According to transition-state theory on ωB97M(2)//PBE0-D3(BJ), the gas-phase reaction Sc(OtBu)3 + NH3 → Sc(NH2)(OtBu)2 + tBuOH (remark: not checked against measurements; the saddle lies below the separated products; the reactants first form a complex; the barrier from the reactants' complex may be much higher) has a decadic logarithm of the rate per molecule (s⁻¹) at T = 200 °C with 100 Pa of the co-reactant of -0.8, a decadic logarithm of the rate per molecule (s⁻¹) at T = 300 °C with 100 Pa of the co-reactant of 0.8 and a decadic logarithm of the rate per molecule (s⁻¹) at T = 400 °C with 100 Pa of the co-reactant of 1.9.
At the transition-state theory on r2SCAN-D4//PBE0-D3(BJ) level, the gas-phase reaction Ge(NMe2)4 + HF → GeF(NMe2)3 + HNMe2 (remark: not checked against measurements; the reactants first form a complex; the barrier from the reactants' complex may be much higher) shows a decadic logarithm of the rate per molecule (s⁻¹) at T = 200 °C with 100 Pa of the co-reactant of 4.1, a decadic logarithm of the rate per molecule (s⁻¹) at T = 300 °C with 100 Pa of the co-reactant of 3.9 and a decadic logarithm of the rate per molecule (s⁻¹) at T = 400 °C with 100 Pa of the co-reactant of 3.7.
According to transition-state theory on CCSD(T)//PBE0-D3(BJ), the gas-phase reaction Bi(OiPr)3 + H2O → Bi(OH)(OiPr)2 + iPrOH (remark: not checked against measurements; the barrier from the reactants' complex may be much higher) has a decadic logarithm of the rate per molecule (s⁻¹) at T = 200 °C with 100 Pa of the co-reactant of -0.3, a decadic logarithm of the rate per molecule (s⁻¹) at T = 300 °C with 100 Pa of the co-reactant of 0.2 and a decadic logarithm of the rate per molecule (s⁻¹) at T = 400 °C with 100 Pa of the co-reactant of 0.5.
At the transition-state theory on CCSD(T)//PBE0-D3(BJ) level, the gas-phase reaction SnMe(NMe2)3 + NH3 → Sn(NH2)(NMe2)3 + CH4 (remark: not checked against measurements; the barrier from the reactants' complex may be much higher) shows a decadic logarithm of the rate per molecule (s⁻¹) at T = 200 °C with 100 Pa of the co-reactant of -16.7, a decadic logarithm of the rate per molecule (s⁻¹) at T = 300 °C with 100 Pa of the co-reactant of -13.4 and a decadic logarithm of the rate per molecule (s⁻¹) at T = 400 °C with 100 Pa of the co-reactant of -10.9.
According to transition-state theory on PBE0-D3(BJ), the gas-phase reaction TeMe2 + NH3 → TeMe(NH2) + CH4 (remark: not checked against measurements; the barrier from the reactants' complex may be much higher) has a decadic logarithm of the rate per molecule (s⁻¹) at T = 200 °C with 100 Pa of the co-reactant of -26.5, a decadic logarithm of the rate per molecule (s⁻¹) at T = 300 °C with 100 Pa of the co-reactant of -21.4 and a decadic logarithm of the rate per molecule (s⁻¹) at T = 400 °C with 100 Pa of the co-reactant of -17.8.
At the transition-state theory on r2SCAN-D4//PBE0-D3(BJ) level, the gas-phase reaction Rh(MeCp)(cod) + H2 → RhH(cod) + MeCpH (cod: 1,5-cyclooctadiene) (remark: not checked against measurements; the saddle lies below the separated products; oxidative addition wasn't searched) shows a decadic logarithm of the rate per molecule (s⁻¹) at T = 200 °C with 100 Pa of the co-reactant of -12.0, a decadic logarithm of the rate per molecule (s⁻¹) at T = 300 °C with 100 Pa of the co-reactant of -8.2 and a decadic logarithm of the rate per molecule (s⁻¹) at T = 400 °C with 100 Pa of the co-reactant of -6.4.
According to transition-state theory on ωB97M(2)//PBE0-D3(BJ), the gas-phase reaction AsH2(tBu) + HF → AsH2F + isobutane (remark: not checked against measurements; the barrier from the reactants' complex may be much higher) has a decadic logarithm of the rate per molecule (s⁻¹) at T = 200 °C with 100 Pa of the co-reactant of -22.9, a decadic logarithm of the rate per molecule (s⁻¹) at T = 300 °C with 100 Pa of the co-reactant of -18.4 and a decadic logarithm of the rate per molecule (s⁻¹) at T = 400 °C with 100 Pa of the co-reactant of -15.2.
According to transition-state theory on r2SCAN-D4//PBE0-D3(BJ), the gas-phase reaction Sn(dmamp)2 + HF → SnF(dmamp) + Hdmamp (dmamp: 1-dimethylamino-2-methyl-2-propoxo) (remark: not checked against measurements; the saddle lies below the separated products; the reactants first form a complex; the barrier from the reactants' complex may be much higher) has a decadic logarithm of the rate per molecule (s⁻¹) at T = 200 °C with 100 Pa of the co-reactant of 6.6, a decadic logarithm of the rate per molecule (s⁻¹) at T = 300 °C with 100 Pa of the co-reactant of 5.8 and a decadic logarithm of the rate per molecule (s⁻¹) at T = 400 °C with 100 Pa of the co-reactant of 5.3.
At the transition-state theory on CCSD(T)//PBE0-D3(BJ) level, the gas-phase reaction Zn(iPr)2 + HF → Zn(iPr)F + C3H8 (remark: not checked against measurements; the barrier from the reactants' complex may be much higher) shows a decadic logarithm of the rate per molecule (s⁻¹) at T = 200 °C with 100 Pa of the co-reactant of -1.1, a decadic logarithm of the rate per molecule (s⁻¹) at T = 300 °C with 100 Pa of the co-reactant of -0.4 and a decadic logarithm of the rate per molecule (s⁻¹) at T = 400 °C with 100 Pa of the co-reactant of 0.1.
At the transition-state theory on PBE0-D3(BJ) level, the gas-phase reaction B(OtBu)3 + NH3 → B(NH2)(OtBu)2 + tBuOH (remark: not checked against measurements; the barrier from the reactants' complex may be much higher) shows a decadic logarithm of the rate per molecule (s⁻¹) at T = 200 °C with 100 Pa of the co-reactant of -9.7, a decadic logarithm of the rate per molecule (s⁻¹) at T = 300 °C with 100 Pa of the co-reactant of -7.6 and a decadic logarithm of the rate per molecule (s⁻¹) at T = 400 °C with 100 Pa of the co-reactant of -6.1.
According to transition-state theory on CCSD(T)//ωB97M-V, the gas-phase reaction As(OEt)3 + H2O → As(OH)(OEt)2 + EtOH (remark: not checked against measurements; the barrier from the reactants' complex may be much higher) has a decadic logarithm of the rate per molecule (s⁻¹) at T = 200 °C with 100 Pa of the co-reactant of -10.4, a decadic logarithm of the rate per molecule (s⁻¹) at T = 300 °C with 100 Pa of the co-reactant of -8.2 and a decadic logarithm of the rate per molecule (s⁻¹) at T = 400 °C with 100 Pa of the co-reactant of -6.7.
According to transition-state theory on r2SCAN-D4//PBE0-D3(BJ), the gas-phase reaction TiI4 + SiH4 → TiHI3 + SiH3I (remark: not checked against measurements; the saddle lies below the separated products) has a decadic logarithm of the rate per molecule (s⁻¹) at T = 200 °C with 100 Pa of the co-reactant of -9.3, a decadic logarithm of the rate per molecule (s⁻¹) at T = 300 °C with 100 Pa of the co-reactant of -7.1 and a decadic logarithm of the rate per molecule (s⁻¹) at T = 400 °C with 100 Pa of the co-reactant of -5.6.
At the transition-state theory on ωB97M(2)//PBE0-D3(BJ) level, the gas-phase reaction Nb(NMe2)5 + H2 → NbH(NMe2)4 + HNMe2 (remark: not checked against measurements) shows a decadic logarithm of the rate per molecule (s⁻¹) at T = 200 °C with 100 Pa of the co-reactant of -6.3, a decadic logarithm of the rate per molecule (s⁻¹) at T = 300 °C with 100 Pa of the co-reactant of -4.5 and a decadic logarithm of the rate per molecule (s⁻¹) at T = 400 °C with 100 Pa of the co-reactant of -3.3.
According to transition-state theory on r2SCAN-D4//PBE0-D3(BJ), the gas-phase reaction V(NEtMe)4 + H2O → V(NEtMe)3(OH) + HNEtMe (remark: not checked against measurements; the barrier from the reactants' complex may be much higher) has a decadic logarithm of the rate per molecule (s⁻¹) at T = 200 °C with 100 Pa of the co-reactant of 0.3, a decadic logarithm of the rate per molecule (s⁻¹) at T = 300 °C with 100 Pa of the co-reactant of 0.4 and a decadic logarithm of the rate per molecule (s⁻¹) at T = 400 °C with 100 Pa of the co-reactant of 0.6.
According to transition-state theory on ωB97M(2)//PBE0-D3(BJ), the gas-phase reaction SiH(NMe2)3 + HF → SiF(NMe2)3 + H2 (remark: not checked against measurements; the barrier from the reactants' complex may be much higher) has a decadic logarithm of the rate per molecule (s⁻¹) at T = 200 °C with 100 Pa of the co-reactant of -9.9, a decadic logarithm of the rate per molecule (s⁻¹) at T = 300 °C with 100 Pa of the co-reactant of -7.7 and a decadic logarithm of the rate per molecule (s⁻¹) at T = 400 °C with 100 Pa of the co-reactant of -6.1.
According to transition-state theory on CCSD(T)//PBE0-D3(BJ), the gas-phase reaction Ga(OEt)3 + H2O → Ga(OH)(OEt)2 + EtOH (remark: not checked against measurements; the saddle lies below the separated products; the reactants first form a complex; the barrier from the reactants' complex may be much higher) has a decadic logarithm of the rate per molecule (s⁻¹) at T = 200 °C with 100 Pa of the co-reactant of 5.8, a decadic logarithm of the rate per molecule (s⁻¹) at T = 300 °C with 100 Pa of the co-reactant of 5.2 and a decadic logarithm of the rate per molecule (s⁻¹) at T = 400 °C with 100 Pa of the co-reactant of 4.8.